First-principles data

With r2SCAN meta-GGA, we obtain for InGaSTe2 (Cc) ((001) biaxial strain, ε = -0.5%) a maximum distance from Te to its first-shell neighbors of 2.856 angstrom and an εzz (z normal to the (001) plane) of 0.163 %. Calculations on La3Y3Bi3Te2Se (Cm) (at a pressure of 2 GPa) with r2SCAN meta-GGA yield a maximum distance from Te to its first-shell neighbors of 3.229 angstrom and a ΔV/V of -3.110 %. Calculations on IrSnTe (P21/c) (-4.5% biaxial strain in the (001) plane) with r2SCAN meta-GGA yield a maximum distance from Te to its first-shell neighbors of 2.845 angstrom and an εzz (z normal to the (001) plane) of 3.132 %. With HSE06 hybrid DFT, we obtain for NaLiAu2Pb2Te4 (P2) (under uniaxial strain of -2% in the [100] direction) a maximum distance from Te to its first-shell neighbors of 2.587 angstrom and a mean lateral strain ε_lat of 0.909 %. Calculations on orthorhombic GeTe ((001) biaxial strain, ε = +3%) with r2SCAN+rVV10 yield a maximum distance from Te to its first-shell neighbors of 3.428 angstrom and an εzz (z normal to the (001) plane) of -1.100 %. With HSE06+D3, we obtain for AgAuN4Te2 (P-1) (under uniaxial strain of +0.75% in the [010] direction) a maximum distance from Te to its first-shell neighbors of 2.680 angstrom and a mean lateral strain ε_lat of -0.405 %. With rVV10, we obtain for Sb6S3Se2Te4 (Cm) (at a pressure of 1.5 GPa) a maximum distance from Te to its first-shell neighbors of 3.191 angstrom and a ΔV/V of -3.925 %. Calculations on Li3PTeSe3 (Cm) ((100) biaxial strain, ε = +1.5%) with r2SCAN meta-GGA yield a maximum distance from Te to its first-shell neighbors of 2.972 angstrom and an εzz (z normal to the (100) plane) of -0.962 %. With DFT (PBEsol), we obtain for CoTe5 (P2/m) (at a pressure of 1 GPa) a maximum distance from Te to its first-shell neighbors of 3.184 angstrom and a ΔV/V of -1.921 %. Calculations on monoclinic GaTe (under uniaxial strain of +3% in the [010] direction) with r2SCAN+D3(BJ) yield a maximum distance from Te to its first-shell neighbors of 2.701 angstrom and a mean lateral strain ε_lat of -0.922 %. Calculations on BaAu2SiTe3Se (P1) (+0.8% uniaxial strain along [100]) with HSE06 hybrid DFT yield a maximum distance from Te to its first-shell neighbors of 2.606 angstrom and a mean lateral strain ε_lat of -0.197 %. Calculations on CdZnTe2 (Pmm2) ((001) biaxial strain, ε = -2%) with HSE06 hybrid DFT yield a maximum distance from Te to its first-shell neighbors of 2.813 angstrom and an εzz (z normal to the (001) plane) of 2.300 %. With HSE06+D3, we obtain for Al2Te5 (Cmc2_1) a maximum distance from Te to its first-shell neighbors of 3.002 angstrom. Calculations on In2Te5 (C2/m) (under uniaxial strain of +0.75% in the [010] direction) with r2SCAN+D3(BJ) yield a maximum distance from Te to its first-shell neighbors of 3.048 angstrom and a mean lateral strain ε_lat of -0.262 %. With r2SCAN+D3(BJ), we obtain for BiSbSTe2 (Cm) (-1% uniaxial strain along [010]) a maximum distance from Te to its first-shell neighbors of 3.178 angstrom and a mean lateral strain ε_lat of 0.346 %. With r2SCAN meta-GGA, we obtain for Ca4SeTe3 (Cmmm) (under uniaxial strain of -1.5% in the [010] direction) a maximum distance from Te to its first-shell neighbors of 3.210 angstrom and a mean lateral strain ε_lat of 0.222 %. Calculations on Ag2CdGeSe3Te (Cm) ((010) biaxial strain, ε = +1.6%) with r2SCAN meta-GGA yield a maximum distance from Te to its first-shell neighbors of 2.865 angstrom and an εzz (z normal to the (010) plane) of -1.564 %. Calculations on Li2GeSe2Te (Imm2) (+1.5% biaxial strain in the (001) plane) with r2SCAN meta-GGA yield a maximum distance from Te to its first-shell neighbors of 2.873 angstrom and an εzz (z normal to the (001) plane) of -1.774 %. Calculations on MgZn4S3Te2 (Imm2) with r2SCAN meta-GGA yield a maximum distance from Te to its first-shell neighbors of 2.730 angstrom. Calculations on KAlSeTe (I2_12_12_1) (under uniaxial strain of +2.4% in the [010] direction) with r2SCAN meta-GGA yield a maximum distance from Te to its first-shell neighbors of 2.634 angstrom and a mean lateral strain ε_lat of -0.948 %. Calculations on MgCdSTe (Pmm2) with r2SCAN meta-GGA yield a maximum distance from Te to its first-shell neighbors of 2.791 angstrom. Calculations on Cd3Zn2Se2Te3 (Imm2) ((010) biaxial strain, ε = +1%) with HSE06 hybrid DFT yield a maximum distance from Te to its first-shell neighbors of 2.824 angstrom and an εzz (z normal to the (010) plane) of -0.816 %. With HSE06 hybrid DFT, we obtain for Ca3Sn2PbTe6 (C2/m) ((001) biaxial strain, ε = +1%) a maximum distance from Te to its first-shell neighbors of 3.262 angstrom and an εzz (z normal to the (001) plane) of -0.597 %. Calculations on Pb5Se4Te (C2/m) (under uniaxial strain of +1.5% in the [001] direction) with HSE06 hybrid DFT yield a maximum distance from Te to its first-shell neighbors of 3.226 angstrom and a mean lateral strain ε_lat of -0.484 %. With r2SCAN meta-GGA, we obtain for Au2HgSiS3Te (Cm) (+0.75% biaxial strain in the (001) plane) a maximum distance from Te to its first-shell neighbors of 2.990 angstrom and an εzz (z normal to the (001) plane) of -0.969 %. Calculations on BeAl2Te3Se (P1) (under uniaxial strain of -1.5% in the [100] direction) with r2SCAN meta-GGA yield a maximum distance from Te to its first-shell neighbors of 2.645 angstrom and a mean lateral strain ε_lat of 0.499 %. With DFT (PBEsol), we obtain for MnTe (Cmc2_1) ((100) biaxial strain, ε = +2.4%) a maximum distance from Te to its first-shell neighbors of 2.688 angstrom and an εzz (z normal to the (100) plane) of -2.693 %. With r2SCAN meta-GGA, we obtain for Ca5TeSe4 (Immm) a maximum distance from Te to its first-shell neighbors of 3.127 angstrom. Calculations on BeCdSeTe (Pmm2) (+0.5% uniaxial strain along [001]) with r2SCAN meta-GGA yield a maximum distance from Te to its first-shell neighbors of 2.468 angstrom and a mean lateral strain ε_lat of -0.189 %. With HSE06 hybrid DFT, we obtain for CdZn3Se3Te (Cm) (under uniaxial strain of +1.5% in the [001] direction) a maximum distance from Te to its first-shell neighbors of 2.747 angstrom and a mean lateral strain ε_lat of -0.442 %. With r2SCAN meta-GGA, we obtain for Cs2Cd2SnTe4 (C2/m) (under uniaxial strain of -3% in the [100] direction) a maximum distance from Te to its first-shell neighbors of 3.262 angstrom and a mean lateral strain ε_lat of 0.659 %. With HSE06 hybrid DFT, we obtain for BeCd4Se3Te2 (Imm2) (at a pressure of 1 GPa) a maximum distance from Te to its first-shell neighbors of 2.787 angstrom and a ΔV/V of -1.924 %.